Simulation summary

With PET-OMat-S (machine-learned potential), we obtain for HfMnRuRh (#216) a volume of 15.5 Å³ per atom. With r2SCAN, we obtain for CoPdNi2 (#160) (biaxial ε∥ = -1.2%, (0001) plane) a volume of 11.7 Å³ per atom.